Calculated properties

Calculations on YLuSi2O7 [C2] with DFT (r2SCAN) yield a density of 5.106 g/cm³, a mean distance to the nearest neighbour of 1.735 Å, a lattice constant a of 6.824 Å, a lattice constant b of 8.901 Å, a lattice constant c of 4.728 Å and a β of the conventional cell of 101.9 °.